{"compound": "(101)-oriented CuLi2Sn2 surface", "space_group": "I41/amd", "system": "slab thickness = 8.6 Å", "method": "r2SCAN meta-GGA", "mean nearest-neighbor separation [Å]": 2.591, "extent of the slab's atomic coordinates along the surface normal [Å]": 7.680, "minimum atomic pair distance r_min [Å]": 2.452}